Calculated properties

| compound | case | functional | remark | isotropic ⁶⁹Ga hyperfine coupling a [MHz] | axial ⁶⁹Ga hyperfine coupling b (A∥ = a + 2b) [MHz] |
|---|---|---|---|---|---|
| alpha-gallium(III) nitride | Li(Ga)–Fe(Ga), charge -2, spin 5/2, about Cs symmetry, nucleus: Ga with 4 N at 1.88 to 1.99 Å, 3.14 Å from the atom with the most spin, mean of 2 alike | r2SCAN on HSE06 geometries | the isotropic part lacks core polarization; in a test radical the isotropic part was over 25% off the all-electron value | 18.5 | 1.52 |